Q: What does r2SCAN+rVV10 give for a film of C15 PrMg2 (100) on cubic zinc selenide (100)?
A: The shortest nearest-neighbor distance across the interface is 2.54 Å and the interface dipole Δ is -0.94 eV.